Computed values

* the reaction AlH(CH2CHCH2)* → AlH* + CH2CHCH2* on Al/Ir-terminated IrAl(110): harmonic transition-state theory on rev-vdW-DF2 (remark: this method missed its lab check on barriers) log10 of the forward rate constant in s⁻¹ (200 °C) 7.5, log10 of the forward rate constant in s⁻¹ (300 °C) 8.4, log10 of the forward rate constant in s⁻¹ (400 °C) 9.1, log10 of the backward rate constant in s⁻¹ (300 °C, per site at unit coverages) 6.0
* CHOH* dissociation to CH* + OH* on Al3Ti(110)-Al: harmonic transition-state theory on RPBE//rev-vdW-DF2 log10 of the forward rate constant in s⁻¹ (200 °C) 12.9, log10 of the forward rate constant in s⁻¹ (300 °C) 12.9, log10 of the forward rate constant in s⁻¹ (400 °C) 12.9, log10 of the backward rate constant in s⁻¹ (300 °C, per site at unit coverages) -3.3
* decomposition of adsorbed CHOH to adsorbed CH and adsorbed OH on the Ru(0001) surface: harmonic transition-state theory on rev-vdW-DF2 (remark: this method missed its lab check on barriers) log10 of the forward rate constant in s⁻¹ (200 °C) 10.1, log10 of the forward rate constant in s⁻¹ (300 °C) 10.7, log10 of the forward rate constant in s⁻¹ (400 °C) 11.1, log10 of the backward rate constant in s⁻¹ (300 °C, per site at unit coverages) -1.0
* reaction CCCCC* → CCCC* + C* on the Si-terminated tetragonal WSi2(112) surface: harmonic transition-state theory on optB88-vdW//rev-vdW-DF2 (remark: the same calculation in rev-vdW-DF2 missed its lab check on barriers; the surface itself rearranges; the saddle has no imaginary mode on a rigid slab) log10 of the forward rate constant in s⁻¹ (200 °C) -4.5, log10 of the forward rate constant in s⁻¹ (300 °C) -1.3, log10 of the forward rate constant in s⁻¹ (400 °C) 0.9, log10 of the backward rate constant in s⁻¹ (300 °C, per site at unit coverages) 5.8
* decomposition of adsorbed Rh(CH2CHCH2)(CO)2 to adsorbed Rh(CO)2 and adsorbed CH2CHCH2 on the Rh(211) surface: harmonic transition-state theory on RPBE//rev-vdW-DF2 (remark: an earlier saddle may be higher) log10 of the forward rate constant in s⁻¹ (200 °C) 13.0, log10 of the forward rate constant in s⁻¹ (300 °C) 13.1, log10 of the forward rate constant in s⁻¹ (400 °C) 13.1, log10 of the backward rate constant in s⁻¹ (300 °C, per site at unit coverages) 7.7, log10 of the reaction probability per collision from the gas (300 °C) 0.0
* decomposition of adsorbed CCCH(O)O to adsorbed HCOO and adsorbed C2 on the Mo(321) surface: harmonic transition-state theory on rev-vdW-DF2 (remark: this method missed its lab check on barriers) log10 of the forward rate constant in s⁻¹ (200 °C) 9.8, log10 of the forward rate constant in s⁻¹ (300 °C) 10.5, log10 of the forward rate constant in s⁻¹ (400 °C) 10.9, log10 of the backward rate constant in s⁻¹ (300 °C, per site at unit coverages) 5.8
* the reaction cyclo[CH(SiI3)CHCHCHCH]* → (Cp)* + SiI3* on Si-terminated CoSi2(111): harmonic transition-state theory on r²SCAN+rVV10//rev-vdW-DF2 (remark: the same calculation in rev-vdW-DF2 missed its lab check on barriers) log10 of the forward rate constant in s⁻¹ (200 °C) 1.5, log10 of the forward rate constant in s⁻¹ (300 °C) 3.8, log10 of the forward rate constant in s⁻¹ (400 °C) 5.4, log10 of the backward rate constant in s⁻¹ (300 °C, per site at unit coverages) -5.9, log10 of the reaction probability per collision from the gas (300 °C) -5.0
* surface reaction Al(CH3)3Cl_ads → Al(CH3)2Cl_ads + CH3_ads at the Al-terminated (001) surface of θ-CuAl2: harmonic transition-state theory on optB88-vdW//rev-vdW-DF2 (remark: the same calculation in rev-vdW-DF2 missed its lab check on barriers; the saddle has no imaginary mode on a rigid slab; an earlier saddle may be higher) log10 of the forward rate constant in s⁻¹ (200 °C) 9.0, log10 of the forward rate constant in s⁻¹ (300 °C) 9.6, log10 of the forward rate constant in s⁻¹ (400 °C) 10.0, log10 of the backward rate constant in s⁻¹ (300 °C, per site at unit coverages) 4.5
* the reaction CO* → C* + O* on Si-terminated MnP-type RhSi(011) (axes b < a < c): harmonic transition-state theory on r²SCAN+rVV10//rev-vdW-DF2 (remark: the same calculation in rev-vdW-DF2 missed its lab check on barriers; a much lower path may exist) log10 of the forward rate constant in s⁻¹ (200 °C) -14.7, log10 of the forward rate constant in s⁻¹ (300 °C) -10.0, log10 of the forward rate constant in s⁻¹ (400 °C) -6.7, log10 of the backward rate constant in s⁻¹ (300 °C, per site at unit coverages) 3.6, log10 of the reaction probability per collision from the gas (300 °C) -15.0
* reaction Ti(N(CH3)2)(NH3)(Cp)* → Ti(NH3)(Cp)* + N(CH3)2* on N/Ti-terminated TiN(100): harmonic transition-state theory on rev-vdW-DF2 (remark: this method missed its lab check on barriers; a lower path, on which other bonds change too, may exist) log10 of the forward rate constant in s⁻¹ (200 °C) -1.5, log10 of the forward rate constant in s⁻¹ (300 °C) 1.0, log10 of the forward rate constant in s⁻¹ (400 °C) 2.8, log10 of the backward rate constant in s⁻¹ (300 °C, per site at unit coverages) 7.2
* reaction SiH2N(C(CH3)(NCH3))(CH3)* → SiHN(C(CH3)(NCH3))(CH3)* + H* on Sc/Si-terminated ScSi(010) (axes c < a < b): harmonic transition-state theory on optB88-vdW//rev-vdW-DF2 (remark: the same calculation in rev-vdW-DF2 missed its lab check on barriers; the program warned about an electronic state; no saddle, as the path falls straight to the products) log10 of the forward rate constant in s⁻¹ (200 °C) 7.4, log10 of the forward rate constant in s⁻¹ (300 °C) 8.3, log10 of the forward rate constant in s⁻¹ (400 °C) 8.9, log10 of the backward rate constant in s⁻¹ (300 °C, per site at unit coverages) 6.2
* reaction Ir(chd)* → Ir(cyclo[CH2CHCHCHCHCH])* + H* on Ir(111), chd: 1,3-cyclohexadiene: harmonic transition-state theory on optB88-vdW//rev-vdW-DF2 (remark: the same calculation in rev-vdW-DF2 missed its lab check on barriers) log10 of the forward rate constant in s⁻¹ (200 °C) 8.0, log10 of the forward rate constant in s⁻¹ (300 °C) 8.8, log10 of the forward rate constant in s⁻¹ (400 °C) 9.3, log10 of the backward rate constant in s⁻¹ (300 °C, per site at unit coverages) 7.4
* H loss from SiH3OCH(CH2N(CH3)2)(CH3)* to give SiH2OCH(CH2N(CH3)2)(CH3)* + H* on the Cu(111) facet: harmonic transition-state theory on optB88-vdW//rev-vdW-DF2 (remark: the same calculation in rev-vdW-DF2 missed its lab check on barriers; it probably has a faster way to split; DFT didn't follow the whole path) log10 of the forward rate constant in s⁻¹ (200 °C) 11.3, log10 of the forward rate constant in s⁻¹ (300 °C) 11.4, log10 of the forward rate constant in s⁻¹ (400 °C) 11.4, log10 of the backward rate constant in s⁻¹ (300 °C, per site at unit coverages) 8.1, log10 of the reaction probability per collision from the gas (300 °C) 0.0
* the reaction Ir(Me-amd)* → Ir(CH3NC(CH2)NCH3)* + H* on Si-terminated IrSi(011) (axes b < a < c), Me-amd: N,N'-dimethylacetamidinate: harmonic transition-state theory on rev-vdW-DF2 (remark: this method missed its lab check on barriers) log10 of the forward rate constant in s⁻¹ (200 °C) 0.7, log10 of the forward rate constant in s⁻¹ (300 °C) 2.7, log10 of the forward rate constant in s⁻¹ (400 °C) 4.2, log10 of the backward rate constant in s⁻¹ (300 °C, per site at unit coverages) 4.6
* H atom transfer from adsorbed CH3 to the Si-terminated C54-TiSi2(111) surface, leaving CH2*: harmonic transition-state theory on optB88-vdW//rev-vdW-DF2 (remark: the same calculation in rev-vdW-DF2 missed its lab check on barriers) log10 of the forward rate constant in s⁻¹ (200 °C) 4.3, log10 of the forward rate constant in s⁻¹ (300 °C) 5.7, log10 of the forward rate constant in s⁻¹ (400 °C) 6.8, log10 of the backward rate constant in s⁻¹ (300 °C, per site at unit coverages) 8.5
* the reaction CH2NCH* → CH2NC* + H* on Ni/Si-terminated NiSi(010) (axes b < a < c): harmonic transition-state theory on r²SCAN+rVV10//rev-vdW-DF2 (remark: the same calculation in rev-vdW-DF2 missed its lab check on barriers) log10 of the forward rate constant in s⁻¹ (200 °C) 1.6, log10 of the forward rate constant in s⁻¹ (300 °C) 3.7, log10 of the forward rate constant in s⁻¹ (400 °C) 5.1, log10 of the backward rate constant in s⁻¹ (300 °C, per site at unit coverages) 5.5
* the reaction Mo((CH3)3CN)2(N(CH3)2)2(NH)* → Mo((CH3)3CN)2(N(CH3)2)(NH)* + N(CH3)2* on Mo/N-terminated β-Mo2N(001): harmonic transition-state theory on optB88-vdW//rev-vdW-DF2 (remark: the same calculation in rev-vdW-DF2 missed its lab check on barriers) log10 of the forward rate constant in s⁻¹ (200 °C) 8.2, log10 of the forward rate constant in s⁻¹ (300 °C) 8.9, log10 of the forward rate constant in s⁻¹ (400 °C) 9.4
* SiCl3CH2CHCH2* dissociation to SiCl2CH2CHCH2* + Cl* on Ni-terminated δ-Ni2Si(100) (cell axes ordered b < a < c): harmonic transition-state theory on r²SCAN+rVV10//rev-vdW-DF2 (remark: the same calculation in rev-vdW-DF2 missed its lab check on barriers) log10 of the forward rate constant in s⁻¹ (200 °C) 7.9, log10 of the forward rate constant in s⁻¹ (300 °C) 8.7, log10 of the forward rate constant in s⁻¹ (400 °C) 9.2, log10 of the backward rate constant in s⁻¹ (300 °C, per site at unit coverages) -2.8, log10 of the reaction probability per collision from the gas (300 °C) 0.0
* loss of one Br atom from adsorbed TaBr3 to the surface, forming TaBr2* and Br*, on Si-terminated TaSi2(10-12): harmonic transition-state theory on optB88-vdW//rev-vdW-DF2 (remark: the same calculation in rev-vdW-DF2 missed its lab check on barriers; the surface itself rearranges) log10 of the forward rate constant in s⁻¹ (200 °C) 9.4, log10 of the forward rate constant in s⁻¹ (300 °C) 9.9, log10 of the forward rate constant in s⁻¹ (400 °C) 10.4
* loss of one Cl atom from adsorbed AlCl4 to the surface, forming AlCl3* and Cl*, on Al-terminated Al3Ta(110): harmonic transition-state theory on optB88-vdW//rev-vdW-DF2 (remark: the same calculation in rev-vdW-DF2 missed its lab check on barriers) log10 of the forward rate constant in s⁻¹ (200 °C) 12.0, log10 of the forward rate constant in s⁻¹ (300 °C) 12.1, log10 of the forward rate constant in s⁻¹ (400 °C) 12.1, log10 of the backward rate constant in s⁻¹ (300 °C, per site at unit coverages) 9.8
* MoOCl(a) → MoCl(a) + O(a) on the Si-terminated (112) face of the tetragonal polymorph of MoSi2: harmonic transition-state theory on RPBE//rev-vdW-DF2 log10 of the forward rate constant in s⁻¹ (200 °C) 0.9, log10 of the forward rate constant in s⁻¹ (300 °C) 3.1, log10 of the forward rate constant in s⁻¹ (400 °C) 4.5, log10 of the backward rate constant in s⁻¹ (300 °C, per site at unit coverages) 2.7
* SiH3OH* dissociation to SiH3* + OH* on Mo3Si(110)-Si: harmonic transition-state theory on rev-vdW-DF2 (remark: this method missed its lab check on barriers) log10 of the forward rate constant in s⁻¹ (200 °C) 9.5, log10 of the forward rate constant in s⁻¹ (300 °C) 10.0, log10 of the forward rate constant in s⁻¹ (400 °C) 10.4, log10 of the backward rate constant in s⁻¹ (300 °C, per site at unit coverages) 11.1, log10 of the reaction probability per collision from the gas (300 °C) 0.0
* reaction Al(CH3)2Cl2* + Rh(PF3)2* → Rh(CH3)(PF3)2* + Al(CH3)Cl2* on the Al/Rh-terminated RhAl(110) surface: harmonic transition-state theory on optB88-vdW//rev-vdW-DF2 (remark: the same calculation in rev-vdW-DF2 missed its lab check on barriers) log10 of the forward rate constant in s⁻¹ (200 °C, per site at unit coverages) -3.4, log10 of the forward rate constant in s⁻¹ (300 °C, per site at unit coverages) -0.6, log10 of the forward rate constant in s⁻¹ (400 °C, per site at unit coverages) 1.3, log10 of the backward rate constant in s⁻¹ (300 °C, per site at unit coverages) 1.7
* the reaction (EtCp)* → cyclo[C(CHCH3)CHCHCHCH]* + H* on Si-terminated NiSi2(111): harmonic transition-state theory on optB88-vdW//rev-vdW-DF2 (remark: the same calculation in rev-vdW-DF2 missed its lab check on barriers) log10 of the forward rate constant in s⁻¹ (200 °C) 5.1, log10 of the forward rate constant in s⁻¹ (300 °C) 6.3, log10 of the forward rate constant in s⁻¹ (400 °C) 7.2, log10 of the backward rate constant in s⁻¹ (300 °C, per site at unit coverages) 3.5
* the reaction cyclo[CH(SiH2)CHCHCHCH]* → cyclo[CH(SiH)CHCHCHCH]* + H* on Si-terminated TiSi(210) (axes b < c < a): harmonic transition-state theory on r²SCAN+rVV10//rev-vdW-DF2 (remark: the same calculation in rev-vdW-DF2 missed its lab check on barriers) log10 of the forward rate constant in s⁻¹ (200 °C) 10.4, log10 of the forward rate constant in s⁻¹ (300 °C) 10.9, log10 of the forward rate constant in s⁻¹ (400 °C) 11.4, log10 of the backward rate constant in s⁻¹ (300 °C, per site at unit coverages) 11.6
* elementary step Cp2ScCl_ads + AlI3_ads → Cp2Sc_ads + AlClI3_ads on the Al/Sc-terminated (111) facet of Al3Sc: harmonic transition-state theory on rev-vdW-DF2 (remark: this method missed its lab check on barriers; further bonds break past the saddle) log10 of the forward rate constant in s⁻¹ (200 °C, per site at unit coverages) 4.5, log10 of the forward rate constant in s⁻¹ (300 °C, per site at unit coverages) 5.9, log10 of the forward rate constant in s⁻¹ (400 °C, per site at unit coverages) 6.9, log10 of the backward rate constant in s⁻¹ (300 °C, per site at unit coverages) 12.9
* breakdown of COH already adsorbed on Co/Si-terminated CoSi(100) into OH* and adsorbed C: harmonic transition-state theory on r²SCAN+rVV10//rev-vdW-DF2 (remark: the same calculation in rev-vdW-DF2 missed its lab check on barriers; the slab's lower magnetic state isn't used) log10 of the forward rate constant in s⁻¹ (200 °C) 2.4, log10 of the forward rate constant in s⁻¹ (300 °C) 4.2, log10 of the forward rate constant in s⁻¹ (400 °C) 5.5
* the reaction CoCp2* → Co(cyclo[CCHCHCHCH])(Cp)* + H* on Co(0001): harmonic transition-state theory on r²SCAN+rVV10//rev-vdW-DF2 (remark: the same calculation in rev-vdW-DF2 missed its lab check on barriers; it probably has a faster way to split) log10 of the forward rate constant in s⁻¹ (200 °C) 10.3, log10 of the forward rate constant in s⁻¹ (300 °C) 10.6, log10 of the forward rate constant in s⁻¹ (400 °C) 10.9, log10 of the reaction probability per collision from the gas (300 °C) 0.0
* the reaction TiBr* → Ti* + Br* on Al-terminated γ-TiAl(110): harmonic transition-state theory on RPBE//rev-vdW-DF2 log10 of the forward rate constant in s⁻¹ (200 °C) 3.0, log10 of the forward rate constant in s⁻¹ (300 °C) 4.6, log10 of the forward rate constant in s⁻¹ (400 °C) 5.7, log10 of the backward rate constant in s⁻¹ (300 °C, per site at unit coverages) 12.6
* decomposition step of surface-bound cyclic C(CHCH3)CHCHCHCH to cyclic C(CHCH2)CHCHCHCH plus adsorbed H on Ni(111): harmonic transition-state theory on rev-vdW-DF2 (remark: this method missed its lab check on barriers) log10 of the forward rate constant in s⁻¹ (200 °C) 8.6, log10 of the forward rate constant in s⁻¹ (300 °C) 9.3, log10 of the forward rate constant in s⁻¹ (400 °C) 9.9, log10 of the backward rate constant in s⁻¹ (300 °C, per site at unit coverages) 6.8, log10 of the reaction probability per collision from the gas (300 °C) 0.0
* the reaction CH3NH* → CH2NH* + H* on Si/Ti-terminated Ti5Si3(0001): harmonic transition-state theory on optB88-vdW//rev-vdW-DF2 (remark: the same calculation in rev-vdW-DF2 missed its lab check on barriers; the program warned about an electronic state) log10 of the forward rate constant in s⁻¹ (200 °C) 4.8, log10 of the forward rate constant in s⁻¹ (300 °C) 6.1, log10 of the forward rate constant in s⁻¹ (400 °C) 7.1, log10 of the backward rate constant in s⁻¹ (300 °C, per site at unit coverages) -2.1
* Al(CH3)3* + RuCl2(CO)3* → Al(CH3)3Cl* + RuCl(CO)3* on RuAl(100) (Al termination): harmonic transition-state theory on r²SCAN+rVV10//rev-vdW-DF2 (remark: the same calculation in rev-vdW-DF2 missed its lab check on barriers; no saddle, as the path falls straight to the products) log10 of the forward rate constant in s⁻¹ (200 °C, per site at unit coverages) 12.5, log10 of the forward rate constant in s⁻¹ (300 °C, per site at unit coverages) 12.5, log10 of the forward rate constant in s⁻¹ (400 °C, per site at unit coverages) 12.4